DFT results

compound, method, remark, result
"junction between La0.5Y0.5Al0.25Ga0.75O3 and KNb0.25Ta0.75O3, pseudomorphic on LaAl0.75Y0.25O3(001)", a dielectric-dependent hybrid with spin–orbit coupling, -, barrier height for holes going from La0.5Y0.5Al0.25Ga0.75O3 to KNb0.25Ta0.75O3 -0.109 eV; theoretical bandgap of La0.5Y0.5Al0.25Ga0.75O3 6.334 eV; theoretical bandgap of KNb0.25Ta0.75O3 3.552 eV
Rh(001) on a MgF2(110) substrate, r²SCAN+rVV10 with HSE06 band edges, -, φBn 3.21 eV
Ta/CdSe(000-1) interface, DFT (r2SCAN), -, interface energy 0.07 J/m^2
SiSe2(010) [Ibam] with a NbP(101) [I41md] overlayer, r²SCAN+rVV10, this method failed a lab check: work of separation, ideal work of separation (W_sep) 1.03 J/m^2
Pt3Sn(111) on a polar orthorhombic hafnia-structured ZrO2(110) substrate, r²SCAN+rVV10 with HSE06 band edges, -, φBn 2.70 eV
SrHg(110) [Pm-3m] with a Ru5Si3(110) [Pbam] overlayer, r²SCAN+rVV10, -, ideal work of separation (W_sep) 2.72 J/m^2; minimum distance across the interface d_min 2.76 Å; work function of Ru5Si3 minus that of SrHg 1.92 eV
AlAs(110) [F-43m] with a TaAs(103) [I41md] overlayer, r²SCAN+rVV10, -, minimum distance across the interface d_min 2.42 Å; interface dipole potential 0.26 eV
a-Zn0.6Mg0.4O/4H-SiC stack, DFT (r2SCAN), a learned potential made the glass, mass density of the insulator 4.314 g cm⁻³; ε_inf (insulator) 3.550
SiO2(110) [I-42d] covered by SrMg2N2(10-11) [P-3m1], r²SCAN+rVV10 with HSE06 band edges, -, barrier height for holes going from SrMg2N2 to SiO2 3.81 eV; barrier height for electrons going from SiO2 to SrMg2N2 -1.07 eV
K2MgH4(001) [I4/mmm] with an Y2C(10-14) [R-3m] overlayer, r²SCAN+rVV10, this method failed a lab check: work of separation, ideal work of separation (W_sep) 0.26 J/m^2
BAs(110) [F-43m] with a Ti2GaN(10-11) [P63/mmc] overlayer, r²SCAN+rVV10, this method failed a lab check: work of separation, ideal work of separation (W_sep) 2.06 J/m^2
Pd3P2S8(0001) [P-3m1] with a MoSi2(110) [I4/mmm] overlayer, r²SCAN+rVV10, this method failed a lab check: work of separation, ideal work of separation (W_sep) 0.23 J/m^2